Simulation summary

FeMnSi in Pnma, No. 62 by r²SCAN => calculated density 6.25 g cm⁻³, E_compound − E_competing phases 149 meV/atom, E_coh 4.39 eV per atom, Fermi-level density of states 0.38 per eV per atom
B2H4O9Si4 in P1, No. 1 by PBE => calculated density 0.91 g cm⁻³, E_compound − E_competing phases 57 meV/atom, E_coh 5.50 eV per atom
CsAgPdBr6 in F-43m by r2SCAN+rVV10 => calculated density 4.78 g cm⁻³, E_compound − E_competing phases 103 meV/atom, E_coh 2.60 eV per atom, Fermi-level density of states 0.35 per eV per atom
AgF3K in P21/c, No. 14 by r²SCAN => calculated density 4.25 g cm⁻³, E_compound − E_competing phases -27 meV/atom, Fermi-level density of states 0.17 per eV per atom
B20 OsSi by PBE => calculated density 13.20 g cm⁻³, E_compound − E_competing phases 15 meV/atom, E_coh 6.83 eV per atom [measured: density = 13.71 g/cm³ (FeSi type)]
C9Mo5Ti2V2 in P-6m2, No. 187 by r²SCAN => calculated density 7.32 g cm⁻³, E_compound − E_competing phases 48 meV/atom, E_coh 6.84 eV per atom, Fermi-level density of states 0.25 per eV per atom
CuPt2Zn in I4/mmm, No. 139 by r²SCAN => calculated density 15.63 g cm⁻³, E_coh 4.60 eV per atom, Fermi-level density of states 0.33 per eV per atom
HO2Y in P213, No. 198 by PBE => calculated density 4.53 g cm⁻³, E_compound − E_competing phases 50 meV/atom, E_coh 5.77 eV per atom
FeO in C2/c, No. 15 by r2SCAN+U => calculated density 5.66 g cm⁻³, E_compound − E_competing phases 92 meV/atom [measured: FeO (wustite, Fm-3m): density = 5.956 g/cm³ (X-ray density from cell volume, diffraction)]
GeTe in R-3m, No. 166 by r2SCAN+rVV10 => calculated density 5.84 g cm⁻³, E_coh 3.35 eV per atom, Fermi-level density of states 0.034 per eV per atom [measured: GeTe (R3m): cohesive energy = 589 kJ/mol, or 3.05 eV per atom (heats of formation); GeTe (rhombohedral, R3m): density = 6.19 g/cm³]
Br7Ni2Rb3 in I4/mmm, No. 139 by r²SCAN => calculated density 4.32 g cm⁻³, E_compound − E_competing phases 38 meV/atom, E_coh 3.06 eV per atom
Cl4Li2Sr in I-42m, No. 121 by r2SCAN+rVV10 => calculated density 2.61 g cm⁻³, E_compound − E_competing phases 141 meV/atom, E_coh 3.82 eV per atom